1. La3BeCN2 in P4/mmm, (210) surface: r2SCAN surface energy σ 0.85 J m-2